DFT results

Crystal  System  Method  Remark  Result
Ta_Hf in a stack of (001)-oriented m-HfO₂ between (001)-oriented TaC electrodes  3.3 Å from the electrode's outer plane at interface 1, in the monoclinic HfO2, at a site bonded to 1 C + 5 O, 7.5×10¹³ per cm²  DFT-PBEsol  one site in one model; the defect moves or rebonds away from this site; includes another atom's leaving its site  number of Bader electrons that the electrode gains from the defect 0.70; Bader charge of the Ta atom 2.50 e
reaction between adsorbed Al(N(CH₃)₂)2 and adsorbed TaBr₅ yielding Al(N(CH₃)₂)2Br and TaBr₄ adsorbates on aluminum-terminated Al₃Ta(110)  -  rev-vdW-DF2  this method puts whole depositions too far uphill  reaction energy (each species adsorbed separately) -1.76 eV
solid Al(C3H9As)Br3 (C3H9As has SMILES C[As](C)C)  molecular crystal, space group P21/m, 2 formula units per primitive cell, hypothetical packing copied from the Ga analogue  rev-vdW-DF2  this method missed its lab check on differences between like compounds; melting and decomposition are ignored; this method overstates metal-organics' vapor pressures, on average over tenfold; this functional's sublimation energies depend on the pseudopotentials  log10 of the vapor pressure in Pa (25 °C) -2.3; log10 of the vapor pressure in Pa (75 °C) 0.3; log10 of the vapor pressure in Pa (125 °C) 2.2; log10 of the vapor pressure in Pa (175 °C) 3.7; sublimation temperature at a vapor pressure of 1 Torr 396 K
layered hexagonal (held flat) ZnO with Mg on 66.7% of the cation sites  clamped to the wurtzite phase's (0001) plane at +2% biaxial strain, one quasi-random Mg32Zn16O48 cell  DFT (LDA)  not checked against measurements  energy relative to the wurtzite film 30.0 meV per formula unit